Simulation summary

1. KSn2I6 [C2/m]: r²SCAN+rVV10 interband ε2 (3 eV) 1.1, interband ε2 (5 eV) 5.2
2. BaMg₃Zn [P6₃/mmc, no. 194]: r2SCAN interband ε2 (3 eV) 8.3, interband ε2 (5 eV) 3.0
3. MoRuRhIr [Pmmm]: r2SCAN interband ε2 (3 eV) 30, interband ε2 (5 eV) 7.7
4. TiRhAs [P6̄2m, no. 189]: r2SCAN interband ε2 (0.5 eV) 60, interband ε2 (0.75 eV) 49, interband ε2 (1 eV) 36, interband ε2 (1.25 eV) 32, interband ε2 (1.5 eV) 30, interband ε2 (2 eV) 20
5. half-Heusler MgAuSn [F-43m]: r2SCAN interband ε2 (0.5 eV) 21, interband ε2 (0.75 eV) 11, interband ε2 (1 eV) 25, interband ε2 (1.25 eV) 9.8, interband ε2 (1.5 eV) 5.0, interband ε2 (2 eV) 2.3
6. CuTaS2 [P63/mmc]: r2SCAN interband ε2 (3 eV) 6.5, interband ε2 (5 eV) 8.9
7. VMo₂Cr [F4̄3m, no. 216]: r2SCAN interband ε2 (0.5 eV) 70, interband ε2 (0.75 eV) 48, interband ε2 (1 eV) 28, interband ε2 (1.25 eV) 27, interband ε2 (1.5 eV) 34, interband ε2 (2 eV) 35
8. Mg₃In₂Bi [P4/mmm, no. 123]: r2SCAN interband ε2 (3 eV) 7.9, interband ε2 (5 eV) 2.8
9. HfCo₃Si₂ [P6/mmm, no. 191]: r2SCAN interband ε2 (3 eV) 12, interband ε2 (5 eV) 8.8
10. BaAuIn₅ [P4/mmm, no. 123]: r2SCAN interband ε2 (0.5 eV) 79, interband ε2 (0.75 eV) 55, interband ε2 (1 eV) 46, interband ε2 (1.25 eV) 43, interband ε2 (1.5 eV) 38, interband ε2 (2 eV) 18
11. Sr2CoN [P4/mmm]: r²SCAN+rVV10 interband ε2 (3 eV) 4.9, interband ε2 (5 eV) 3.1
12. Ca₂LaGa₄ [Immm, no. 71]: r2SCAN interband ε2 (0.5 eV) 19, interband ε2 (0.75 eV) 24, interband ε2 (1 eV) 24, interband ε2 (1.25 eV) 17, interband ε2 (1.5 eV) 19, interband ε2 (2 eV) 17
13. Er₂Au₂Sn [P4₂/mnm, no. 136]: r2SCAN interband ε2 (3 eV) 14, interband ε2 (5 eV) 5.5
14. BaCu₂Se₃ [P2₁/m, no. 11]: r2SCAN interband ε2 (0.5 eV) 3.8, interband ε2 (0.75 eV) 5.6, interband ε2 (1 eV) 6.2, interband ε2 (1.25 eV) 5.1, interband ε2 (1.5 eV) 4.0, interband ε2 (2 eV) 4.7
15. CuZnGa [Pnma]: r2SCAN interband ε2 (3 eV) 14, interband ε2 (5 eV) 5.2
16. LaNiIn₅ [P4/mmm, no. 123]: r2SCAN interband ε2 (3 eV) 12, interband ε2 (5 eV) 7.8